CdHgS₂ (Cm, monoclinic), neutral vacancy on the Hg sublattice (site 2 of 3), 36-atom cell; GGA-PBE (remark: doubtful); total magnetic moment per cell 0.244 μB; maximum site-projected spin moment 0.050 μB
ZnBeSe₂ (P3m1, trigonal), neutral vacancy on the Be sublattice, 36-atom cell; PW91 (remark: doubtful: the moment doesn't fit the electron count, so bands are partly filled on this k-mesh); total magnetic moment per cell 0.520 μB; maximum site-projected spin moment 0.051 μB